Calculated properties

Formula  Symmetry  System  Method  Remark  Incompressibility [GPa]  expt.
Ba2CaTi3O9  Cmm2  -  rigid-ion Morse (force field)  doubtful  166  -
trigonal ZnGe2SnO5  P3m1  -  r2SCAN+rVV10  -  56  -
cubic silicon carbide  F-43m  on the lattice of GeC  PBEsol+D3  -  121  unstrained SiC (β (cubic), F-43m): bulk modulus 224 GPa
SnGe  F-43m  -  rev-vdW-DF2  -  43  -
trigonal ScInGa2O6  P-3m1  -  PBEsol  -  191  -
trigonal ordered Mg0.25Cd0.75Se  P3m1  -  PBE  -  45  -
W2NbGeSi5  Cm  -  MACE-MPA-0 (machine-learned potential)  -  238  -
rhombohedral CdPbSTe  R3m  -  PET-OMat-S (machine-learned potential)  -  34  -
monoclinic Pt3NiGe2Si2  Pm  -  PET-OMat-S (machine-learned potential)  -  154  -
InAl2AsBi2  Cm  -  PBEsol  -  47  -
bcc iron  Im-3m  -  r2SCAN  -  178  bulk modulus 168.3 GPa (300 K)
CuCo6Ni5  P3m1  -  EAM (force field)  -  166  -